DFT results

We ran r²SCAN + one-dimensional multiphonon theory with HSE06 coupling on an interstitial C atom (C(i)) in alpha-alumina (net spin 0 μB at charge 0 and 1 μB at charge -1) (remark: a lower electronic state was found; from an extrapolated curve; other routes probably dominate; such values missed their lab check badly, and real capture can be far faster) and found that its direct non-radiative multiphonon capture cross-section for holes at 300 K, defect initially in charge state -1 is 5.5e-22 cm².

We ran HSE06 + one-dimensional multiphonon theory on the H-H pair (H(i)–H(i)) in monoclinic hafnium oxide (net spin 1 μB at charge -1 and 0 μB at charge -2, in a metastable form at charge -1) (remark: one charge is never the lowest (negative U); it has rearranged away from the named sites; the pair isn't bound at some charges; the carrier changes its orbital on the way; the host also self-traps holes; from an extrapolated curve; other routes probably dominate; depends on where the coupling is taken; such values missed their lab check badly, and real capture can be far faster) and found that its direct non-radiative multiphonon capture cross-section for holes at 300 K, defect initially in charge state -2 is 5.5e-16 cm², its direct non-radiative multiphonon capture cross-section for holes at 150 K, defect initially in charge state -2 is 3e-16 cm², its direct non-radiative multiphonon capture cross-section for holes at 450 K, defect initially in charge state -2 is 1.2e-15 cm², its hole capture coefficient C_p at 300 K by direct multiphonon capture, initial charge state -2 is 3.6e-09 cm³/s and its activation energy of the hole capture cross section near 300 K for charge state -2 is 0.04 eV.